Relaxed structures from a DFT study of the step HfCl4 → HfCl3* + Cl* on W(110), with half a layer of O in threefold hollows (2×1)

They can include metastable forms, forms that only their symmetry keeps from distorting, and reference structures, such as a clean host or a free molecule. Many lattices were held, and may come from another functional. Learned potentials proposed many of the starting structures, and made any amorphous part.

A slab (4 Cl, 1 Hf, 8 O and 64 W atoms), relaxed in r2SCAN+rVV10 with the first 32 atoms held:
77
Lattice="10.9511 0 0 -3.6504 10.3248 0 0 0 21" pbc="T T F"
W 0.913 1.291 4.75
W 3.65 1.291 4.75
W 6.388 1.291 4.75
W 9.126 1.291 4.75
W 0 3.872 4.75
W 2.738 3.872 4.75
W 5.475 3.872 4.75
W 8.213 3.872 4.75
W -0.913 6.453 4.75
W 1.825 6.453 4.75
W 4.563 6.453 4.75
W 7.301 6.453 4.75
W -1.825 9.034 4.75
W 0.913 9.034 4.75
W 3.65 9.034 4.75
W 6.388 9.034 4.75
W 0 0 6.985
W 2.738 0 6.985
W 5.476 0 6.985
W 8.213 0 6.985
W -0.913 2.581 6.985
W 1.825 2.581 6.985
W 4.563 2.581 6.985
W 7.301 2.581 6.985
W -1.825 5.162 6.985
W 0.913 5.162 6.985
W 3.65 5.162 6.985
W 6.388 5.162 6.985
W -2.738 7.744 6.985
W 0 7.744 6.985
W 2.738 7.744 6.985
W 5.475 7.744 6.985
W 0.908 1.301 9.239
W 3.653 1.291 9.195
W 6.387 1.295 9.233
W 9.11 1.317 9.197
W 2.723 3.873 9.183
W 5.47 3.881 9.235
W 8.201 3.892 9.216
W -0.92 6.46 9.228
W 1.814 6.462 9.198
W 4.542 6.469 9.245
W 7.269 6.462 9.196
W -1.823 9.035 9.225
W 0.911 9.048 9.189
W 6.371 9.049 9.196
W -0.01 3.883 9.255
W 3.643 9.05 9.269
W 8.271 0.018 11.4
W 10.876 0.134 11.364
W 1.888 2.543 11.422
W 9.99 2.619 11.436
W 4.479 2.668 11.359
W 0.925 5.085 11.417
W 3.543 5.224 11.379
W 6.349 5.185 11.434
W 8.975 5.253 11.427
W -0.017 7.667 11.404
W 2.525 7.765 11.441
W 8.075 7.79 11.37
W -0.873 10.274 11.431
W 1.748 10.32 11.434
W 7.299 2.601 11.452
W 5.515 7.787 11.505
O -1.433 8.592 12.546
O 1.381 0.877 12.578
O 0.541 3.464 12.601
O 5.866 3.531 12.579
O -0.448 6.063 12.582
O 4.938 6.11 12.598
O 6.984 0.944 12.748
O 4.821 8.982 13.056
Cl 8.768 3.513 13.403
Cl 4.446 0.149 13.879
Cl 2.375 7.363 13.991
Hf 3.226 9.65 14.009
Cl 3.801 10.281 16.178

A slab (4 Cl, 1 Hf, 8 O and 64 W atoms), relaxed in rev-vdW-DF2 with the first 32 atoms held:
77
Lattice="10.9511 0 0 -3.6504 10.3248 0 0 0 21" pbc="T T F"
W 0.913 1.291 4.75
W 3.65 1.291 4.75
W 6.388 1.291 4.75
W 9.126 1.291 4.75
W 0 3.872 4.75
W 2.738 3.872 4.75
W 5.475 3.872 4.75
W 8.213 3.872 4.75
W -0.913 6.453 4.75
W 1.825 6.453 4.75
W 4.563 6.453 4.75
W 7.301 6.453 4.75
W -1.825 9.034 4.75
W 0.913 9.034 4.75
W 3.65 9.034 4.75
W 6.388 9.034 4.75
W 0 0 6.985
W 2.738 0 6.985
W 5.476 0 6.985
W 8.213 0 6.985
W -0.913 2.581 6.985
W 1.825 2.581 6.985
W 4.563 2.581 6.985
W 7.301 2.581 6.985
W -1.825 5.162 6.985
W 0.913 5.162 6.985
W 3.65 5.162 6.985
W 6.388 5.162 6.985
W -2.738 7.744 6.985
W 0 7.744 6.985
W 2.738 7.744 6.985
W 5.475 7.744 6.985
W 3.652 1.291 9.205
W 6.386 1.294 9.244
W 9.108 1.317 9.208
W 2.721 3.873 9.193
W 5.469 3.88 9.246
W 8.201 3.893 9.226
W -0.92 6.459 9.239
W 1.812 6.462 9.207
W 7.268 6.464 9.208
W -1.824 9.035 9.238
W 0.911 9.048 9.199
W 6.369 9.05 9.208
W 0.906 1.3 9.251
W -0.011 3.882 9.263
W 4.541 6.468 9.257
W 3.641 9.047 9.278
W 8.259 0.02 11.416
W 10.873 0.135 11.389
W 1.881 2.546 11.442
W 4.476 2.668 11.382
W 0.916 5.091 11.437
W 3.537 5.225 11.401
W -0.024 7.673 11.424
W 8.067 7.799 11.394
W -0.88 10.277 11.45
W 7.291 2.61 11.471
W 9.99 2.627 11.456
W 6.34 5.193 11.454
W 8.973 5.256 11.453
W 2.533 7.769 11.46
W 5.499 7.794 11.533
W 1.753 10.318 11.462
O 1.379 0.88 12.617
O 0.543 3.469 12.641
O 5.862 3.536 12.616
O -0.451 6.07 12.621
O 4.935 6.112 12.639
O -1.433 8.597 12.584
O 6.982 0.957 12.777
O 4.858 8.999 13.103
Cl 8.764 3.515 13.431
Cl 4.45 0.141 13.906
Cl 2.38 7.368 14.014
Hf 3.243 9.656 14.049
Cl 3.802 10.307 16.224

A slab (4 Cl, 1 Hf, 8 O and 64 W atoms), relaxed in PBEsol with the first 32 atoms held:
77
Lattice="10.9511 0 0 -3.6504 10.3248 0 0 0 21" pbc="T T F"
W 0.913 1.291 4.75
W 3.65 1.291 4.75
W 6.388 1.291 4.75
W 9.126 1.291 4.75
W 0 3.872 4.75
W 2.738 3.872 4.75
W 5.475 3.872 4.75
W 8.213 3.872 4.75
W -0.913 6.453 4.75
W 1.825 6.453 4.75
W 4.563 6.453 4.75
W 7.301 6.453 4.75
W -1.825 9.034 4.75
W 0.913 9.034 4.75
W 3.65 9.034 4.75
W 6.388 9.034 4.75
W 0 0 6.985
W 2.738 0 6.985
W 5.476 0 6.985
W 8.213 0 6.985
W -0.913 2.581 6.985
W 1.825 2.581 6.985
W 4.563 2.581 6.985
W 7.301 2.581 6.985
W -1.825 5.162 6.985
W 0.913 5.162 6.985
W 3.65 5.162 6.985
W 6.388 5.162 6.985
W -2.738 7.744 6.985
W 0 7.744 6.985
W 2.738 7.744 6.985
W 5.475 7.744 6.985
W 0.907 1.301 9.223
W 3.653 1.291 9.182
W 6.386 1.294 9.216
W 9.109 1.317 9.183
W -0.013 3.884 9.235
W 2.722 3.873 9.169
W 5.469 3.88 9.218
W 8.201 3.893 9.201
W -0.921 6.46 9.209
W 1.811 6.461 9.183
W 4.54 6.469 9.229
W 7.268 6.464 9.182
W -1.824 9.035 9.211
W 0.911 9.048 9.176
W 6.369 9.051 9.184
W 3.64 9.049 9.252
W 10.878 0.138 11.339
W 4.482 2.675 11.332
W 8.072 7.8 11.343
W 8.26 0.021 11.37
W 1.879 2.546 11.391
W 7.288 2.608 11.421
W 9.997 2.626 11.401
W 0.912 5.09 11.387
W 3.54 5.228 11.351
W 6.338 5.193 11.401
W 8.976 5.26 11.403
W -0.029 7.67 11.375
W 2.531 7.765 11.414
W -0.881 10.276 11.403
W 1.755 10.318 11.415
W 5.499 7.791 11.479
O -1.43 8.596 12.521
O 1.384 0.879 12.552
O 0.542 3.464 12.575
O 5.871 3.539 12.552
O -0.448 6.065 12.559
O 4.943 6.108 12.573
O 6.986 0.958 12.717
O 4.854 8.99 13.03
Cl 8.766 3.532 13.326
Cl 4.459 0.129 13.809
Cl 2.388 7.373 13.922
Hf 3.24 9.648 13.964
Cl 3.733 10.231 16.163
